First-principles data

Q: What does PET-OMAD-S (machine-learned potential) give for PdSe2 (palladium diselenide) (Pa-3) (-0.8% axial strain in the [110] direction)?
A: The energy relative to the unstrained cell is 0.184 meV/atom and the uniaxial stress, positive in tension is -0.398 GPa.

Q: What does DFT (LDA) give for ScYAl2O6 (P-3m1) ((11-20) plane strained biaxially by -0.8%)?
A: The mean electron mass is 0.44 electron masses.